Computed values

Boltzmann equation in r²SCAN+U predicts that ZnV3O8 in Iba2 has a proportion of κ_lat due to intermode phonon tunnelling at 300 K (Boltzmann transport, r²SCAN+U) of 32.87 % and a mean phonon Γ/ω at 300 K (r2SCAN+U BTE) of 2.79 %. Boltzmann equation in r²SCAN+U predicts that triclinic Cd2CuO8P2 in #2 has a proportion of κ_lat due to intermode phonon tunnelling at 300 K (Boltzmann transport, r²SCAN+U) of 6.00 % and a mean phonon Γ/ω at 300 K (r2SCAN+U BTE) of 2.30 %. Boltzmann equation in r²SCAN+U gives triclinic MgNiO8P2Sr in #2 a proportion of κ_lat due to intermode phonon tunnelling at 300 K (Boltzmann transport, r²SCAN+U) of 15.09 % and a mean phonon Γ/ω at 300 K (r2SCAN+U BTE) of 2.76 %. Boltzmann equation in r²SCAN+U predicts that wolframite-type manganese tungstate has a proportion of κ_lat due to intermode phonon tunnelling at 300 K (Boltzmann transport, r²SCAN+U) of 5.42 % and a mean phonon Γ/ω at 300 K (r2SCAN+U BTE) of 1.92 %. Boltzmann equation in r²SCAN+U predicts that wolframite nickel tungstate has a proportion of κ_lat due to intermode phonon tunnelling at 300 K (Boltzmann transport, r²SCAN+U) of 3.20 % and a r2SCAN+U average phonon linewidth-to-frequency ratio at 300 K of 1.6 %. Boltzmann equation in r²SCAN+U gives triclinic AgCrO4 in #2 a proportion of κ_lat due to intermode phonon tunnelling at 300 K (Boltzmann transport, r²SCAN+U) of 11.05 % and a r2SCAN+U average phonon linewidth-to-frequency ratio at 300 K of 3.2 %. Boltzmann equation in r²SCAN+U predicts that mcconnellite (cuprous chromite) has a proportion of κ_lat due to intermode phonon tunnelling at 300 K (Boltzmann transport, r²SCAN+U) of 0.00 % and a r2SCAN+U average phonon linewidth-to-frequency ratio at 300 K of 0.9 %. Boltzmann equation in r²SCAN+U predicts that monoclinic nickel oxalate (NiC2O4) in #14 has a proportion of κ_lat due to intermode phonon tunnelling at 300 K (Boltzmann transport, r²SCAN+U) of 3.35 % and a mean phonon Γ/ω at 300 K (r2SCAN+U BTE) of 1.63 %. Boltzmann equation in r²SCAN+U predicts that tetragonal O8ScV2Y in #119 has a proportion of κ_lat due to intermode phonon tunnelling at 300 K (Boltzmann transport, r²SCAN+U) of 24.00 %, a lattice thermal conductivity anisotropy κ_max/κ_min at 300 K (r2SCAN+U, BTE) of 1.18, a lowest directional κL at 300 K (r2SCAN+U, phonon BTE) of 2.69 W/(m K), a mean phonon Γ/ω at 300 K (r2SCAN+U BTE) of 5.00 % and a mean phonon thermal conductivity κph at 300 K calculated using r2SCAN with a Hubbard U correction of 2.85 W/(m K). Boltzmann equation in r²SCAN+U gives monoclinic CrF5Mn in #15 a proportion of κ_lat due to intermode phonon tunnelling at 300 K (Boltzmann transport, r²SCAN+U) of 32.15 % and a mean phonon Γ/ω at 300 K (r2SCAN+U BTE) of 7.73 %. Boltzmann equation in r²SCAN+U predicts that cubic MgMo2O4 in #227 has a proportion of κ_lat due to intermode phonon tunnelling at 300 K (Boltzmann transport, r²SCAN+U) of 1.59 % and a mean phonon Γ/ω at 300 K (r2SCAN+U BTE) of 0.50 %. Boltzmann equation in r²SCAN+U predicts that triclinic O13P2V4 in #1 has a proportion of κ_lat due to intermode phonon tunnelling at 300 K (Boltzmann transport, r²SCAN+U) of 4.81 % and a mean phonon Γ/ω at 300 K (r2SCAN+U BTE) of 1.13 %. Boltzmann equation in r²SCAN+U predicts that orthorhombic lithium nickel vanadate (LiNiVO4) in #74 has a proportion of κ_lat due to intermode phonon tunnelling at 300 K (Boltzmann transport, r²SCAN+U) of 5.00 % and a mean phonon Γ/ω at 300 K (r2SCAN+U BTE) of 2.50 %. Boltzmann equation in r²SCAN+U predicts that tetragonal F5Li5Ni2O2 in #139 has a proportion of κ_lat due to intermode phonon tunnelling at 300 K (Boltzmann transport, r²SCAN+U) of 9.96 % and a mean phonon Γ/ω at 300 K (r2SCAN+U BTE) of 4.89 %. Boltzmann equation in r²SCAN+U predicts that triclinic Na3NiO3 in #2 has a proportion of κ_lat due to intermode phonon tunnelling at 300 K (Boltzmann transport, r²SCAN+U) of 17.31 % and a mean phonon Γ/ω at 300 K (r2SCAN+U BTE) of 3.95 %. Boltzmann equation in r²SCAN+U gives monoclinic NiO8Ta2Zn2 in #15 a proportion of κ_lat due to intermode phonon tunnelling at 300 K (Boltzmann transport, r²SCAN+U) of 11.00 % and a mean phonon Γ/ω at 300 K (r2SCAN+U BTE) of 2.30 %. Boltzmann equation in r²SCAN+U gives Ag2Cu2O3 in I41/amd a proportion of κ_lat due to intermode phonon tunnelling at 300 K (Boltzmann transport, r²SCAN+U) of 7.74 % and a mean phonon Γ/ω at 300 K (r2SCAN+U BTE) of 1.92 %. Boltzmann equation in r²SCAN+U predicts that alpha-quartz-type iron phosphate has a proportion of κ_lat due to intermode phonon tunnelling at 300 K (Boltzmann transport, r²SCAN+U) of 25.43 % and a r2SCAN+U average phonon linewidth-to-frequency ratio at 300 K of 4.9 %. Boltzmann equation in r²SCAN+U predicts that tetragonal O4V2Zn in #88 has a proportion of κ_lat due to intermode phonon tunnelling at 300 K (Boltzmann transport, r²SCAN+U) of 1.00 % and a mean phonon Γ/ω at 300 K (r2SCAN+U BTE) of 0.90 %. Boltzmann equation in r²SCAN+U gives NdMnO4 in I41/amd a proportion of κ_lat due to intermode phonon tunnelling at 300 K (Boltzmann transport, r²SCAN+U) of 3.00 % and a mean phonon Γ/ω at 300 K (r2SCAN+U BTE) of 1.90 %. Boltzmann equation in r²SCAN+U+rVV10 predicts that CaMo2O4 in Fd-3m has a proportion of κ_lat due to intermode phonon tunnelling at 300 K (Boltzmann transport, r²SCAN+U) of 4.00 % and a mean phonon Γ/ω at 300 K (r2SCAN+U BTE) of 0.90 %. Boltzmann equation in r²SCAN+U gives orthorhombic BeGeN2 in #33 a proportion of κ_lat due to intermode phonon tunnelling at 300 K (Boltzmann transport, r²SCAN+U) of 0.00 %, a lattice thermal conductivity anisotropy κ_max/κ_min at 300 K (r2SCAN+U, BTE) of 1.06, a lowest directional κL at 300 K (r2SCAN+U, phonon BTE) of 65.23 W/(m K), a mean phonon Γ/ω at 300 K (r2SCAN+U BTE) of 0.20 % and a mean phonon thermal conductivity κph at 300 K calculated using r2SCAN with a Hubbard U correction of 67.24 W/(m K). Boltzmann equation in r²SCAN+U gives CaMnTi2O6 in P42mc a proportion of κ_lat due to intermode phonon tunnelling at 300 K (Boltzmann transport, r²SCAN+U) of 33.65 % and a mean phonon Γ/ω at 300 K (r2SCAN+U BTE) of 3.26 %. Boltzmann equation in r²SCAN+U predicts that perovskite dysprosium chromite has a proportion of κ_lat due to intermode phonon tunnelling at 300 K (Boltzmann transport, r²SCAN+U) of 3.56 % and a mean phonon Γ/ω at 300 K (r2SCAN+U BTE) of 1.41 %. Boltzmann equation in r²SCAN+U predicts that monoclinic CrO7P2 in #4 has a proportion of κ_lat due to intermode phonon tunnelling at 300 K (Boltzmann transport, r²SCAN+U) of 8.34 % and a mean phonon Γ/ω at 300 K (r2SCAN+U BTE) of 1.61 %. Boltzmann equation in r²SCAN+U predicts that rhombohedral Ni5O8 in #166 has a proportion of κ_lat due to intermode phonon tunnelling at 300 K (Boltzmann transport, r²SCAN+U) of 1.00 % and a mean phonon Γ/ω at 300 K (r2SCAN+U BTE) of 0.70 %. Boltzmann equation in r²SCAN+U predicts that monoclinic CoMg2O8Ta2 in #15 has a proportion of κ_lat due to intermode phonon tunnelling at 300 K (Boltzmann transport, r²SCAN+U) of 11.08 % and a mean phonon Γ/ω at 300 K (r2SCAN+U BTE) of 1.72 %. Boltzmann equation in r²SCAN+U predicts that orthorhombic nickel selenate (NiSeO4) in #63 has a proportion of κ_lat due to intermode phonon tunnelling at 300 K (Boltzmann transport, r²SCAN+U) of 2.26 % and a mean phonon Γ/ω at 300 K (r2SCAN+U BTE) of 1.64 %. Boltzmann equation in r²SCAN+U predicts that Li2BiNi3O8 in R-3 has a proportion of κ_lat due to intermode phonon tunnelling at 300 K (Boltzmann transport, r²SCAN+U) of 3.06 % and a r2SCAN+U average phonon linewidth-to-frequency ratio at 300 K of 1.3 %. Boltzmann equation in r²SCAN+U gives Sr2Mn(CO3)F5 in P21/c a proportion of κ_lat due to intermode phonon tunnelling at 300 K (Boltzmann transport, r²SCAN+U) of 49.05 % and a r2SCAN+U average phonon linewidth-to-frequency ratio at 300 K of 6.2 %. Boltzmann equation in r²SCAN+U predicts that MgFeTi(PO4)3 in R3c has a proportion of κ_lat due to intermode phonon tunnelling at 300 K (Boltzmann transport, r²SCAN+U) of 21.82 % and a mean phonon Γ/ω at 300 K (r2SCAN+U BTE) of 2.61 %. Boltzmann equation in r²SCAN+U predicts that monoclinic CaFeLaO6Ta in #7 has a proportion of κ_lat due to intermode phonon tunnelling at 300 K (Boltzmann transport, r²SCAN+U) of 17.72 % and a mean phonon Γ/ω at 300 K (r2SCAN+U BTE) of 3.05 %.